{"formula": "β-Si3N4(0001) surface with 6.0 NH2 and 6.0 NH groups per nm²", "case": "C atom (in C8H11O2Si; bonded to 2 C and Si) of the adsorbed product of the step N-H* + SiPh(OMe)3 → N-SiPh(OMe)2* + MeOH, coverage = 0.67/nm2", "xc": "r2SCAN+rVV10", "remark": "the product may have lower forms", "d(C–C) [Å]": 1.40, "bond length d(C-Si) [Å]": 1.86, "Δz above the uppermost heavy atom of the adsorbate-free surface [Å]": 2.5}
{"formula": "4H-SiC", "case": "vanadium at the Si position adjacent to the C self-interstitial, 4H polytype, charge state -1, C_3v symmetry", "xc": "RPBE at r2SCAN's lattice", "length of the defect's C-C bond [Å]": 1.389}
{"formula": "diamond (C)", "case": "As–C complex (As_{C}–C_{i}), q = 0, point group Cs", "xc": "HSE06 at r2SCAN's lattice", "remark": "the defect's name may not fit its relaxed structure; the defect has a further local mode, which wasn't calculated", "d_min(C–C) at the defect [Å]": 1.329}
{"formula": "monoclinic HfO2", "sg": "P21/c, #14", "case": "C–C complex (C_{O}–C_{O}), q = +2, 3-coordinate O site, point group C1", "xc": "PBEsol at r2SCAN's lattice", "length of the defect's C-C bond [Å]": 1.259}